First-principles data

WVS2Se2 [P3m1, no. 156]; r2SCAN+rVV10; electronic density of states near the Fermi level (within about 0.2 eV) 0.131 states/eV per atom; spin polarization near E_F -52.29 %; maximum local spin moment 1.003 μB
TaSnS4 [P-6m2, no. 187]; LAK; electronic density of states near the Fermi level (within about 0.2 eV) 0.404 states/eV per atom
ε-Ag3Sn, (001) in-plane biaxial strain of +2.4%; PBE+D3(BJ) (remark: doubtful: the k-mesh, or the interpolation on it, may be too coarse); electronic density of states near the Fermi level (within about 0.2 eV) 0.239 states/eV per atom
tetragonal MoO2, starting from the P21/c structure; DFT (PBEsol) (remark: doubtful); electronic density of states near the Fermi level (within about 0.2 eV) 0.566 states/eV per atom; spin polarization near E_F 29.20 %
Fe2InP [P21, no. 4], (100) in-plane biaxial strain of -0.8%; DFT (PBEsol); electronic density of states near the Fermi level (within about 0.2 eV) 0.702 states/eV per atom; spin polarization near E_F -60.60 %; maximum local spin moment 1.438 μB; elastic strain energy 0.898 meV per atom; average in-plane stress (tensile positive) -1.307 GPa
Zr2TiPdSi4 [Pm, no. 6]; SCAN; electronic density of states near the Fermi level (within about 0.2 eV) 0.485 states/eV per atom
Ta3NbC3Si [Immm, no. 71]; LAK; electronic density of states near the Fermi level (within about 0.2 eV) 0.399 states/eV per atom
CoNiCu2 [Pmm2, no. 25], uniaxially strained by +1% along [001]; DFT-LDA; electronic density of states near the Fermi level (within about 0.2 eV) 1.106 states/eV per atom; average band velocity magnitude at E_F 2.397 10⁵ m/s; spin polarization near E_F -64.33 %; maximum local spin moment 1.647 μB